2H-WSe2 (P63/mmc) with P on 6.25% of the Se sites (2.0×10²¹ cm⁻³), bulk layered crystal, periodic array of neutral dopants, at the undoped r2SCAN+rVV10 lattice, no spin-orbit coupling by LAK on r2SCAN+rVV10 geometries (remark: not checked against measurements; the sampled k-points may miss some valleys) -> hole Fermi energy (Ev − EF) with the acceptors replaced by host atoms and their holes compensated by jellium 0.478 eV
2H-WS2 (P63/mmc) with As on 6.25% of the S sites (2.3×10²¹ cm⁻³), bulk layered crystal, periodic array of neutral dopants, at the undoped r2SCAN+rVV10 lattice, no spin-orbit coupling by TASK on r2SCAN+rVV10 geometries (remark: not checked against measurements) -> E_VBM − EF (pristine host, rigid bands, equal hole concentration) 0.754 eV, rigid-band DOS at EF of the host at the same p-type carrier concentration 9.5e+21 per eV per cm³